Calculated properties

4L GaSe (stacking sequence AbbA CaaC AccA CbbC, from the bottom), stacking listed bottom to top, anions in uppercase; HSE06 on r2SCAN+rVV10 geometries (remark: not checked against measurements); mean electrostatic potential at layer 2's atoms minus layer 1's (from the bottom): 23.9 mV; mean electrostatic potential at layer 3's atoms minus layer 2's (from the bottom): 0.0 mV; mean electrostatic potential at layer 4's atoms minus layer 3's (from the bottom): -23.9 mV
MoS2 multilayer of 6 layers in the AbA BcB CaC BcB AbA BcB stacking order, stacking listed bottom to top, anions in uppercase; rev-vdW-DF2 (remark: not checked against measurements); mean electrostatic potential at layer 2's atoms minus layer 1's (from the bottom): -53.1 mV; mean electrostatic potential at layer 3's atoms minus layer 2's (from the bottom): -61.6 mV; mean electrostatic potential at layer 4's atoms minus layer 3's (from the bottom): 61.7 mV; mean electrostatic potential at layer 5's atoms minus layer 4's (from the bottom): 62.2 mV; mean electrostatic potential at layer 6's atoms minus layer 5's (from the bottom): -70.5 mV
6-layer stack of BN in Ab Bc Ab Ca Bc Ca stacking, stacking listed bottom to top, anions in uppercase; rev-vdW-DF2 (remark: not checked against measurements); mean electrostatic potential at layer 2's atoms minus layer 1's (from the bottom): 157.2 mV; mean electrostatic potential at layer 3's atoms minus layer 2's (from the bottom): -134.0 mV; mean electrostatic potential at layer 4's atoms minus layer 3's (from the bottom): -141.9 mV; mean electrostatic potential at layer 5's atoms minus layer 4's (from the bottom): -138.0 mV; mean electrostatic potential at layer 6's atoms minus layer 5's (from the bottom): 102.9 mV
a 6-layer stack of WSe2 in AbA BcB CaC BcB AbA BcB stacking, sites lettered from the bottom, anions in capitals; optB86b-vdW (remark: not checked against measurements); mean electrostatic potential at layer 2's atoms minus layer 1's (from the bottom): -40.9 mV; mean electrostatic potential at layer 3's atoms minus layer 2's (from the bottom): -48.8 mV; mean electrostatic potential at layer 4's atoms minus layer 3's (from the bottom): 48.8 mV; mean electrostatic potential at layer 5's atoms minus layer 4's (from the bottom): 49.4 mV; mean electrostatic potential at layer 6's atoms minus layer 5's (from the bottom): -57.2 mV
AbA/BcB/CaC/AbA/CaC/AbA-stacked 6-layer WS2, stacking listed bottom to top, anions in uppercase; rev-vdW-DF2 (remark: not checked against measurements); mean electrostatic potential at layer 2's atoms minus layer 1's (from the bottom): -52.2 mV; mean electrostatic potential at layer 3's atoms minus layer 2's (from the bottom): -61.0 mV; mean electrostatic potential at layer 4's atoms minus layer 3's (from the bottom): -60.2 mV; mean electrostatic potential at layer 5's atoms minus layer 4's (from the bottom): 59.8 mV; mean electrostatic potential at layer 6's atoms minus layer 5's (from the bottom): -68.4 mV
5-layer stack of H-MoTe2 in AbA BcB CaC BcB AbA stacking, stacking listed bottom to top, anions in uppercase; HSE06 on r2SCAN+rVV10 geometries (remark: not checked against measurements); mean electrostatic potential at layer 2's atoms minus layer 1's (from the bottom): -43.6 mV; mean electrostatic potential at layer 3's atoms minus layer 2's (from the bottom): -50.7 mV; mean electrostatic potential at layer 4's atoms minus layer 3's (from the bottom): 50.7 mV; mean electrostatic potential at layer 5's atoms minus layer 4's (from the bottom): 43.6 mV
5-layer stack of InSe in AbbA BccB CaaC BccB CaaC stacking, stacking listed bottom to top, anions in uppercase; r2SCAN+rVV10 (remark: not checked against measurements); mean electrostatic potential at layer 2's atoms minus layer 1's (from the bottom): 13.1 mV; electron transfer upward from layer 1 to layer 2: 0.19 ×10¹² cm⁻²; mean electrostatic potential at layer 3's atoms minus layer 2's (from the bottom): -0.5 mV; electron transfer upward from layer 2 to layer 3: 0.34 ×10¹² cm⁻²; mean electrostatic potential at layer 4's atoms minus layer 3's (from the bottom): 2.0 mV; electron transfer upward from layer 3 to layer 4: -0.32 ×10¹² cm⁻²